According to HSE06, GeI2SSr4 [P2/m] has a ΔE_f of -1.5 eV per atom.